{"formula": "Mg2Cu", "sg": "Fm-3m", "xc": "HSE06", "remark": "doubtful: it includes the strain energy of another functional's geometry", "total-energy difference E − E_P3̄m1 [meV/atom]": -15.50}
{"formula": "Sr₃As₂", "sg": "No. 43", "xc": "GGA-PBEsol", "total-energy difference E − E_P3̄m1 [meV/atom]": 83.58}
{"formula": "Sc₂CI₂", "sg": "No. 166", "case": "initial space group C2/m", "xc": "LDA", "remark": "doubtful: it includes the strain energy of another functional's geometry", "total-energy difference E − E_P3̄m1 [meV/atom]": 0.52}
{"formula": "Zn2InSb2", "sg": "Fmm2", "xc": "HSE06", "remark": "doubtful: it includes the strain energy of another functional's geometry", "total-energy difference E − E_P3̄m1 [meV/atom]": 50.61}
{"formula": "zinc blende MgTe", "xc": "rev-vdW-DF2", "total-energy difference E − E_P3̄m1 [meV/atom]": -63.32}
{"formula": "HfPdNiAl", "sg": "No. 186", "xc": "LDA (VWN)", "remark": "doubtful: it includes the strain energy of another functional's geometry", "total-energy difference E − E_P3̄m1 [meV/atom]": 13.26}
{"formula": "MgIr2Sn2", "sg": "Pmmn", "xc": "WC", "remark": "doubtful: it includes the strain energy of another functional's geometry", "total-energy difference E − E_P3̄m1 [meV/atom]": -20.05}
{"formula": "Au₃In₂", "sg": "No. 70", "xc": "PET-MAD-S 1.6 (machine-learned potential)", "total-energy difference E − E_P3̄m1 [meV/atom]": 72.00}
{"formula": "Sn₃Se₂Te", "sg": "No. 164", "case": "initial space group P3m1", "xc": "SOGGA", "remark": "doubtful: it includes the strain energy of another functional's geometry", "total-energy difference E − E_P3̄m1 [meV/atom]": -0.06}
{"formula": "ZnAs₂", "sg": "No. 98", "xc": "PBEsol+D3(BJ)", "remark": "doubtful: it includes the strain energy of another functional's geometry", "total-energy difference E − E_P3̄m1 [meV/atom]": -80.54}
{"formula": "Cu3In2", "sg": "Cmce", "xc": "LDA", "remark": "doubtful: it includes the strain energy of another functional's geometry", "total-energy difference E − E_P3̄m1 [meV/atom]": 8.75}